- MgInCrO₄ (No. 91), at 300 K: r²SCAN+U ω at 50% κ_ph accumulation (100 nm grains) 99 cm-1, ω at 90% κ_ph accumulation (100 nm grains) 260 cm-1
- Zn₂InCr₃S₈ (No. 166), at 300 K: DFT-r2SCAN ω at 50% κ_ph accumulation (100 nm grains) 71 cm-1, ω at 90% κ_ph accumulation (100 nm grains) 205 cm-1